Simulation summary

Q: What does MACE-MPA-0 (machine-learned potential) give for A15 V3Pd ([110], [001] shear strain component = +2.4%)?
A: The energy relative to the unstrained structure is 1.427 meV/atom and the shear stress component is 1.382 GPa.

Task: estimate the PET-OMat-S (machine-learned potential) result for trigonal diniobium carbide (P-3m1, no. 164) ([1-100], [11-20] shear strain component = +3.6%).
Answer: energy relative to the unstrained structure 7.601 meV/atom and shear stress component 4.643 GPa

Task: estimate the LAK result for trigonal ordered In0.5Al0.5As (P3m1, no. 156) (biaxial ε_∥ = -1%, (11-20) plane).
Answer: energy relative to the unstrained structure 2.349 meV/atom and avg. in-plane stress (+ = tension) -1.384 GPa

Q: What does GFN1-xTB (tight binding) give for SiGe7 (P-4m2) (+1.5% uniaxial strain along [001])?
A: The energy relative to the unstrained structure is 1.204 meV/atom and the tension-positive uniaxial stress is 1.066 GPa.

Q: What does DFT-PBEsol give for tetragonal Sr2RhCoSi2 (strontium rhodium cobalt silicide) (P-4m2, no. 115) (biaxial ε_∥ = +1.2%, (001) plane) (remark: doubtful)?
A: The energy relative to the unstrained structure is 2.592 meV/atom.

Q: What does rev-vdW-DF2 give for orthorhombic SnPtO4 (tin platinum oxide) (Cmmm, no. 65) (biaxial ε_∥ = +0.75%, (100) plane)?
A: The energy relative to the unstrained structure is 1.921 meV/atom and the avg. in-plane stress (+ = tension) is 3.848 GPa.

Task: estimate the N12 result for In4Al2NAs5 (P3m1) (-3% biaxial strain in the (0001) plane).
Answer: energy relative to the unstrained structure 19.21 meV/atom and avg. in-plane stress (+ = tension) -4.291 GPa

Task: estimate the DFT-PBEsol result for monoclinic Sr3Ca3HfO8 (strontium calcium hafnium oxide) (C2/m, no. 12) (+1% axial strain in the [001] direction).
Answer: energy relative to the unstrained structure 0.642 meV/atom and tension-positive uniaxial stress 1.480 GPa

Q: What does PET-OMat-S (machine-learned potential) give for monoclinic lanthanum oxyorthosilicate (C2/c, no. 15) (biaxial ε_∥ = +3%, (001) plane)?
A: The energy relative to the unstrained structure is 13.94 meV/atom and the avg. in-plane stress (+ = tension) is 4.468 GPa.

Task: estimate the SevenNet-0+D3(BJ) (machine-learned potential) result for W2S3Se (Cm) (+2.4% biaxial strain in the (100) plane).
Answer: energy relative to the unstrained structure 16.03 meV/atom and avg. in-plane stress (+ = tension) 5.744 GPa

Q: What does DFT-PBEsol give for post-perovskite ferric oxide (Cmcm, no. 63) (biaxial ε_∥ = +2.4%, (010) plane) (remark: doubtful)?
A: The energy relative to the unstrained structure is 10.40 meV/atom and the avg. in-plane stress (+ = tension) is 6.907 GPa.

Q: What does PET-OMat-S (machine-learned potential) give for trigonal CrVZrN3 (chromium vanadium zirconium nitride) (P3m1, no. 156) (+1.5% equibiaxial strain in (0001), other strain components zero)?
A: The energy relative to the unstrained structure is 6.208 meV/atom and the avg. in-plane stress (+ = tension) is 6.306 GPa.